Computed values

Task: estimate the r2SCAN+rVV10 on rescaled PBEsol geometries result for the Au solute atom at the (111) surface of nickel (Fm-3m) (substitutional Au in the Ni edge row of a close-packed step (type B, triangular microfacet), Au–Au spacing 7.3 Å along the step, unreconstructed vicinal (332) with 11.3 Å terraces).
Answer: magnetic moment of Au 0.0 μB

Q: What does DFT-r2SCAN give for Au migration by the interstitial mechanism in Ti5Si3 (P63/mcm)?
A: The magnetic moment of Au (in the lowest state) is 0.0 μB, the relaxation volume (in the lowest state) is 18.6 Å³, the shortest Au-Ti distance (in the lowest state) is 2.68 Å and the shortest Au-Si distance (in the lowest state) is 2.96 Å.